Formula; Space group; Method; Result
Sr2NbMoO6; Fm-3m; r2SCAN+U; "avg. Bader vol. (Sr) 16.7 Å^3; avg. Bader vol. (Nb) 8.7 Å^3; avg. Bader vol. (Mo) 11.3 Å^3; avg. Bader vol. (O) 13.2 Å^3"
Ag₂SnF₇; C2/c; r²SCAN; "avg. Bader vol. (Ag) 17.1 Å^3; avg. Bader vol. (Sn) 9.4 Å^3; avg. Bader vol. (F) 13.0 Å^3"